First-principles data

Mg2InN (space group #59) | hybrid DFT (HSE06) | net spin moment: 0.0 Bohr magnetons per atom